{"formula": "wurtzite AlN", "case": "Ir incorporated on the Al sublattice, charge 0, spin 1, about C3v symmetry, nucleus: N with 4 Al at 1.87 to 1.90 Å, 4.79 Å from the atom with the most spin, mean of 6 alike", "xc": "hybrid DFT (HSE06)", "¹⁴N principal hyperfine coupling constant (smallest in magnitude) [MHz]": 0.96, "principal component of A(¹⁴N) with the second-largest magnitude [MHz]": 0.98, "largest-magnitude principal value of the ¹⁴N hyperfine tensor [MHz]": 1.83, "core-polarization contribution to the ¹⁴N isotropic hyperfine coupling constant [MHz]": -0.22}
{"formula": "reaction Cu(P(CH3)3)(Cp)* → Cu(Cp)* + P(CH3)3* on Al-terminated θ-CuAl2(001) precovered with 3.3 (Cp) per nm²", "case": "1.83 nm² cell", "xc": "RPBE//rev-vdW-DF2", "remark": "the barrier may be far too high, as the path may not begin at the reactant's lowest pose; the layer rearranges into a higher form than its reference, and a lower one may exist; the search may have missed a lower arrangement of the layer; the reactant is unbound in this method, so this means little", "Ea from the adsorbed reactant [eV]": 2.25}
{"formula": "InAl3As4", "sg": "P-43m", "case": "Ru on Al's site, an ordered alloy", "xc": "r²SCAN with HSE06 band edges", "remark": "less sure for a partly filled d or f shell; a charge may not be stable", "charge-state transition level (1-/2-) referenced to the VBM [eV]": 1.94, "charge-state transition level (1-/2-) under the CBM [eV]": 0.22}
{"formula": "pristine Pt(111)", "case": "ordered monolayer of the phosphonic acid C6H6F9O3P (R-PO(OH)2 → RPO3H* + ½ H2, R = 1H,1H,2H,2H-perfluorohexyl), 3.75 molecules per nm², 1 per cell", "xc": "BEEF-vdW on rev-vdW-DF2 geometries", "remark": "not checked against measurements", "energy of reaction per attached molecule starting from the unfunctionalised substrate and the gas (negative if downhill) [eV]": -0.81, "bare-substrate work function [eV]": 5.92}
{"formula": "InAl3P4", "sg": "P-43m", "case": "interstitial K, an ordered alloy", "xc": "hybrid DFT (HSE06)", "d_min(K–Al), q = +1 [Å]": 2.68}
{"formula": "rhombohedral perovskite LaAlO3", "case": "N incorporated on the O sublattice, charge +3, C1 symmetry, local vibrational mode: the highest of 3 found about its light atoms", "xc": "RPBE at r²SCAN's lattice", "remark": "its lab check passed, but had no case like this", "harmonic vibrational frequency [cm-1]": 893}
{"formula": "hexagonal C2 Si1 Ti3", "sg": "P63/mmc", "case": "Ir incorporated on the C sublattice", "xc": "DFT (r2SCAN)", "Ir Bader charge [e]": -1.64, "Ir site moment, m(Ir) [Bohr magnetons]": 0, "defect relaxation volume [Å^3]": 18.4, "shortest Ir-Ti interatomic distance [Å]": 2.25, "shortest Ir-Si interatomic distance [Å]": 2.70}
{"formula": "diamond cubic Si", "sg": "Fd-3m", "case": "pair made of substitutional Au and substitutional Se, charge +2, spin 1/2, about Cs symmetry, nucleus: Si with 3 Si at 2.32 to 2.35 Å and 1 Au at 2.41 Å, with the most spin", "xc": "hybrid DFT (HSE06)", "∫(ρ↑ − ρ↓) dV over the atom's Voronoi cell [electrons]": 0.238, "spin-up minus spin-down s occupation in the atom's PAW sphere [electrons]": 0.009, "p-orbital spin population in the atom's PAW sphere [electrons]": 0.095, "atomic d spin population ρd (PAW sphere) [electrons]": 0.001}
{"formula": "a Ga dangling bond (backed by three N) with added NH2 near the interface of Al2SiO5 on GaN(0001)", "case": "0.8 Å into the GaN from interface 1, the Ga face, (0001), of GaN against Al2SiO5", "xc": "TASK", "remark": "one site in one model; shallow levels aren't counted; a lower structure may be missing; the passivant also bonds to other atoms; its depth differs with its charge", "charge state stable throughout the band gap of GaN [e]": 0.00}
{"formula": "Al(C2H5)(MeCp) adsorbed on Al-terminated D023-ZrAl3(110)", "xc": "rev-vdW-DF2", "remark": "this method missed its lab check; some starts fell apart, so it may be short-lived", "formation energy w.r.t. Al(s) + CH4(g) + H2(g) [eV]": 6.37}
{"formula": "InGaZnO4 (amorphous, surface OH: 6.9 nm⁻²)", "case": "band of the Al-O stretch of O bonded to Al, In and Zn (mixed with the skeletal bend at Al bonded to Cl and three O; Zn-O stretch of O bonded to Al, In and Zn; the lower in wavenumber of 2 such; one mode per cell) at the reacting site after the step O-H* + O-AlCl2* → (O)2AlCl* + HCl (earlier: AlCl3 monomer binds at O-H and loses Cl as HCl), 1.2 nm² cell", "xc": "r²SCAN+rVV10", "remark": "one small patch, and a learned potential made the glass; other bonds also changed, which the equation doesn't show; the product may have lower forms", "average bond length for the stretching mode [Å]": 1.802, "longitudinal Cartesian force constant between the bonded atoms [eV/Å²]": 11.4, "portion of the band attributable to the stated motion [%]": 28}
{"formula": "a free-standing (110) film of 6 cation layers cut from rutile (P42/mnm) TiO2", "case": "2×1 cell, bare, doped with 1 Ba for Ti and 1 O vacancy per 38 Å² cell, dopants in the outermost cation layer", "xc": "r²SCAN on r²SCAN+rVV10 geometries", "remark": "not checked against measurements", "solution energy (taking up rock-salt BaO and giving off rutile TiO2) [eV per Ba]": -0.470, "doping-induced change in the vacuum level difference (dopant-side surface minus opposite surface) [eV]": -1.28}